Sn4SSe7, sheet / optB86b-vdW (remark: doubtful) / electron affinity 5.4 eV
Cd1 Mg1 S3 Zn1 (No. 44) / MS2 / hole mass (harmonic mean over directions) 0.537 m_e